First-principles data

HSE06 hybrid DFT run on monoclinic HfO₂, nearest-neighbor Y_Hf–Zr_Hf pair, charge +1, spin 1, about C1 symmetry, nucleus: O with 3 Hf at 2.08 to 2.36 Å and 1 O at 2.27 Å, 2.67 Å from the atom with the most spin finished: net p-electron spin within the atom's projector augmented-wave sphere = 0.437 electrons
LAK on r2SCAN geometries run on amorphous In-Ga oxide (In:Ga = 1:5), In atom (bonded to 6 O; 3.07 Å from the defect) at interstitial H (charge +1; as a hydroxyl; nearest metals Ga at 2.4 Å, In at 2.6 Å, Ga at 2.7 Å, Ga at 2.9 Å and Ga at 3.0 Å) (remark: such values missed their lab check, which had only other elements; a learned potential made the glass) finished: C_Q(¹¹⁵In) = -179 MHz
r2SCAN meta-GGA run on amorphous In-Ga-Zn-O (In:Ga:Zn = 2:1:2), Zn atom (bonded to 5 O; to 4 O without the defect; 3.91 Å from the defect) at interstitial H (charge -1; as H on metal; nearest metals Ga at 1.7 Å, In at 1.8 Å, Zn at 3.0 Å, In at 3.0 Å and Zn at 3.1 Å) (remark: not checked against measurements; a learned potential made the glass; usually not the lowest form at this charge; includes a lasting rearrangement of the glass; without the cell's charged background, about 0.2 eV higher per unit of positive charge; with the core hole its sign may differ) finished: initial-state Zn 1s core-level binding energy shift relative to the Zn average in the defect-free film = -0.14 eV, defect-induced initial-state shift in the Zn 1s binding energy of the same atom = -0.34 eV
rev-vdW-DF2 run on atomic H on Al₃Ti(110), Al termination, precovered by 21.4 H per nm², 1.4 nm² cell (remark: this method missed its lab check on clean surfaces; the surface itself rearranges) finished: energy of formation from H₂(g) = 0.13 eV, ΔE_ads relative to the clean surface (positive = weaker adsorption) = 0.28 eV
HISS run on C_i near the SiO₂/4H-SiC(0001) and (000-1) interfaces (structure model 3), 0.6 Å into the amorphous SiO2 from interface 2, the C face, (000-1), of 4H-SiC against SiO2, bonded to 1 C + 1 O at charge +2, bonded to 1 C + 1 H + 2 Si at charge -2 (remark: one site in one model; includes a wider rearrangement of the stack; the defect moves or rebonds away from this site; the same calculation in HSE06 missed its lab check) finished: 0/-1 CTL referenced to the 4H-SiC VBM = 3.21 eV, -1/-2 CTL referenced to the 4H-SiC VBM = 3.62 eV
harmonic transition-state theory on r2SCAN+rVV10//rev-vdW-DF2 run on reaction Mo(PhEt)2* → Mo(cyclo[C(CHCH3)CHCHCHCHCH])(PhEt)* + H* on Mo(321) precovered with 5.4 CO per nm², 1.67 nm² cell, PhEt: ethylbenzene (remark: the same calculation in rev-vdW-DF2 missed its lab check on clean surfaces' barriers; an adsorbate's ring lies on the surface, and has nearly left its metal; the barrier may be too low, as DFT didn't follow the whole path; may be too fast, as any rise to the separated fragments isn't counted) finished: log10 of the forward rate constant in s⁻¹ at 200 °C = 4.8, log10 of the forward rate constant in s⁻¹ at 300 °C = 6.1, log10 of the forward rate constant in s⁻¹ at 400 °C = 6.9
HSE06 hybrid DFT run on rutile SnO₂, nearest-neighbor Sb_Sn–V_Sn pair, charge -2, spin 1/2, about C1 symmetry, nucleus: Sn with 6 O at 2.04 to 2.09 Å, 3.98 Å from the atom with the most spin (remark: not fully relaxed; the isotropic part lacks core polarization) finished: smallest-magnitude principal value of the ¹¹⁹Sn hyperfine tensor = 19.8 MHz, A(¹¹⁹Sn) principal value (middle in magnitude) = 20.6 MHz, A(¹¹⁹Sn) principal value (largest in magnitude) = 21.0 MHz
HSE06 hybrid DFT run on cubic diamond (C), nearest-neighbor Mg_C–Si_C pair, in its lowest form at each charge finished: (0/-) CTL above the VBM = 4.31 eV, pressure dependence of the (0/-1) level above EV, d(ET − EV)/dP = 10 meV/GPa, pressure coefficient of the energy separation from the (0/-1) level up to the CBM = -4 meV/GPa
HSE06 on r2SCAN geometries run on amorphous form of InGaZnO₄, Ga atom (bonded to 4 O; 2.92 Å from the defect) at an O vacancy holding one H (charge -1; as H on metal; the missing O was bonded to 1 In, 2 Ga and 1 Zn; nearest metals Zn at 1.9 Å, Ga at 1.9 Å, In at 2.5 Å, Ga at 2.9 Å and Ga at 3.1 Å) (remark: such values missed their lab check; a learned potential made the glass; it may ionize in a larger cell; metals trap two of the electrons, and in HSE06 such forms are almost never as stable as charge +1; includes a lasting rearrangement of the glass) finished: ⁷¹Ga quadrupolar coupling constant C_Q = 17.4 MHz
r2SCAN+rVV10 run on OH-terminated α-cristobalite SiO₂(101), 4.9 single SiOH/nm², reaction O-VCl3* + NH3 → O-VCl2(NH2)* + HCl (co-reactant's ligand exchange; following O-H* + VCl4 → O-VCl3* + HCl; the grafted V is bonded to one O and one OH of the surface), 1.63 nm² cell finished: ΔZPE‡ (transition state minus adsorbed state) = -0.20 eV, ZPE(TS) − ZPE(separated reactants) = -0.08 eV, ΔZPE_ads before reaction = 0.12 eV, ZPE correction to the reaction energy, separated reactants → separated products = -0.12 eV
r2SCAN meta-GGA run on Ru_Si substitutional defect at the (011) twin boundary of MnP-type NiSi, 1.51 solute atoms per nm² (remark: not checked against measurements) finished: E_seg at the most stable site vs. the same site type in bulk NiSi (negative if bound) = -0.20 eV
HSE06 hybrid DFT run on rutile GeO2 [P42/mnm], Hg on Ge's site, charge -1, spin 1/2, about D2h symmetry, nucleus: Hg with 6 O at 2.09 to 2.15 Å, part of the defect and with the most spin finished: local spin population from Voronoi analysis = 0.312 electrons, integrated s spin density inside the atomic PAW sphere = -0.022 electrons, net p-electron spin within the atom's projector augmented-wave sphere = -0.020 electrons, Nd↑ − Nd↓ in the atom's PAW sphere = 0.333 electrons
r2SCAN meta-GGA run on ordered Hf₀.₅Zr₀.₅O₂ [No. 7], La_Hf center, net spin 3 μB at charge +2 and 2 μB at charge +1 (remark: the same atoms are lower as another defect; the spin is unsure; one charge would lose its carrier to a band; the host also self-traps holes; such energies were too low in their lab check) finished: optical ionization energy (vertical) for hole detrapping from charge +2 = 0.55 eV
r2SCAN on r2SCAN+rVV10 geometries run on clean (100) surface of copper, surface Cu atom (bonded to H and 8 Cu, and to Si of the adsorbate; 0.1 Å above the adsorbate-free surface's top heavy atom; one of 3 alike) beside reacted trisilylamine (split into H8NSi3 (on Cu) and H (on Cu)), coverage 0.99 per nm² (remark: other products may be lower) finished: initial-state Bader charge of Cu (no core hole) = 0.07 e, final-state partial charge on Cu from Bader analysis, including the charge of the core hole = 0.56 e, peak-to-peak variation of the initial-state copper 2p3/2 shift among like atoms = 0.40 eV
r2SCAN meta-GGA run on Zn₂SnO₄ (P₄₁₂₂) doped to 3.1×10²¹ cm⁻³ with Ga on the Zn sublattice (12.5% of sites), periodic array of neutral dopants, site beside 6 O, at the undoped r2SCAN lattice, site symmetry 2 (remark: not checked against measurements; another form is close in energy, and other methods may prefer it) finished: eigenstrain along the c axis = 0.487 %, strain ⊥ c expected on cell optimisation = 0.281 %, ratio of linear lattice strain to dopant concentration, ε/N = 1.13 Å³, calculated bandgap shift caused solely by the dopants' lattice strain = -0.048 eV
r2SCAN meta-GGA run on BN [No. 216], nearest-neighbor Mg_B–Hᵢ pair, charge -2 (remark: such values missed their lab check) finished: initial-state N 1s core-level binding-energy shift relative to the perfect crystal (single atom 1.8 Å from the defect center, lower value of the 2 inequivalent sites at that distance) = -3.28 eV, average initial-state N 1s core-level shift (CLS, binding-energy scale) from pristine bulk for 2 atoms in the shell 1.8 Å from the defect center, higher in value of the shell's 2 environments = -2.92 eV, average initial-state N 1s core-level shift (CLS, binding-energy scale) from pristine bulk for 2 atoms in the shell 2.4 Å from the defect center, lower in value of the shell's 2 environments = -1.53 eV, initial-state chemical shift of the nitrogen 1s binding energy, referenced to the perfect lattice, for the atom with the higher value of 2 distinct kinds lying 2.4 Å from the centre of the defect = -1.23 eV, initial-state chemical shift of the nitrogen 1s binding energy for one atom 2.6 Å from the centre of the defect, referenced to the perfect lattice = -2.72 eV, initial-state chemical shift of the nitrogen 1s binding energy for one atom 3.6 Å from the centre of the defect, referenced to the perfect lattice = -2.82 eV
GGA-PBEsol run on Au [No. 225], nearest-neighbor Zn_Au–V_Au pair, in the lowest form on its migration path (remark: a rival form or path lies close; this method missed its lab check) finished: algebraically smallest eigenvalue of Pij, the elastic dipole tensor (positive if the crystal expands) = -10.8 eV, middle principal value of the elastic dipole tensor Pij (positive = expands the crystal) = -10.6 eV, largest eigenvalue of the defect force-dipole tensor (positive when the defect expands the lattice) = -10.6 eV
r2SCAN+rVV10//rev-vdW-DF2 run on reaction Ir(hfac)(CO)2* → Ir(CO)2* + hfac* on Ir(111) precovered with 11.2 Al per nm², 1.61 nm² cell, hfac: hexafluoroacetylacetonate (remark: the same calculation in rev-vdW-DF2 missed its lab check on clean surfaces' barriers; the surface itself rearranges; the search may have missed a lower arrangement of the layer; the saddle is mainly another motion than the bond's breaking; it binds differently on the clean surface; the clean surface's value is doubtful; further bonds break past the saddle) finished: transition-state energy relative to that on the clean surface, both referenced to the gas phase = -3.49 eV
HSE06 ΔSCF run on amorphous HfO₂ on an amorphous Al₂O₃ substrate, added F atom (bonded to 1 Al at 1.91 Å and 1 Hf at 2.12 Å with an angle of 139°; 0.1 Å into the amorphous Al2O3 from the interface) at an O vacancy with added F (charge +1; 0.1 Å into the amorphous Al2O3 from the interface) in a stack (remark: atoms' shifts narrowly missed their lab check; one small model of the interface; includes a wider rearrangement of the stack; atoms move off their sites) finished: core-level F 1s binding energy (on a scale that puts the mean O 1s line of the amorphous Al2O3 at 531 eV, calibrated to one measured line of each element) = 685.17 eV
optB88-vdW//rev-vdW-DF2 run on Ti(CH3CH(CH3)O)4 adsorbed on Si-terminated C54-TiSi2(111) precovered with 8.8 Si per nm², 1.82 nm² cell (remark: the same calculation in rev-vdW-DF2 missed its lab check on clean surfaces; the search may have missed a lower arrangement of the layer; the clean surface was searched harder than the layer; it binds differently on the clean surface) finished: ΔE_ads relative to the clean surface (positive = weaker adsorption) = 0.20 eV
HSE06 on r2SCAN geometries run on amorphous In-Zn oxide (In:Zn = 1:3), Zn atom (bonded to 4 O; 3.22 Å from the defect) at an O vacancy with one H 2.2 Å away (charge -1; as H on metal; the missing O was bonded to 1 In and 3 Zn; the metals nearest to the vacant site are Zn at 1.6 Å, In at 1.9 Å, Zn at 2.1 Å, Zn at 2.2 Å and Zn at 3.2 Å) (remark: such values missed their lab check; a learned potential made the glass; the structure isn't a minimum in HSE06; it may ionize in a larger cell; metals trap two of the electrons, and in HSE06 such forms are almost never as stable as charge +1) finished: ⁶⁷Zn quadrupolar coupling constant C_Q = 24.0 MHz
ωB97M-V//ωB97X-D3(BJ) run on the product complex of the gas-phase protolysis Rh(EtCp)(CO)2 + CH3CH2OH → Rh(CH3CH2O)(CO)2 + EtCpH, singlet; EtCpH: 1-ethylcyclopentadiene (remark: not checked against measurements) finished: H_rel (298 K, separated reactants as zero) = 73.7 kJ mol⁻¹
rev-vdW-DF2 run on bare buckled-dimer Ge(100)-p(2×2) surface, band of the symmetric C-H stretch of CH2 bonded to C and N (the higher in wavenumber of 2 such; 2 modes per cell) at the reacting site after the step Hf(NEtMe)4 → Hf(NEtMe)3* + NEtMe*, 1.3 nm² cell (remark: not checked against measurements; the product may have lower forms) finished: absolute IR intensity A per cell (E-field perpendicular to the surface) = 16 km/mol
optB88-vdW//rev-vdW-DF2 run on decomposition HCOOH* → HCO* + OH* at 1.3 (Cp) nm⁻² precoverage on Ru(0001), 1.59 nm² cell (remark: the same calculation in rev-vdW-DF2 missed its lab check on clean surfaces' barriers; an adsorbed state may be short-lived) finished: reverse activation barrier from the separately adsorbed products = 0.73 eV